- LaY3P4 (Pm-3m): hybrid DFT (HSE06) (remark: doubtful: it includes the strain energy of another functional's geometry) energy relative to the composition-weighted average of LaP and YP in their Fm-3m forms 42.15 meV per atom
- La3P4Y (Pm-3m, cubic): vdW-DF-C09 (remark: doubtful: it includes the strain energy of another functional's geometry) energy relative to the composition-weighted average of LaP and YP in their Fm-3m forms 36.89 meV per atom